Calculated properties

r2SCAN+rVV10 predicts that Ni2Ta6C3S6 (C2/m, #12) has a mean atomic volume of 14.5 Å³/atom.

DFT (r2SCAN) gives PbHfF7 (P1) a mean atomic volume of 15.5 Å³/atom.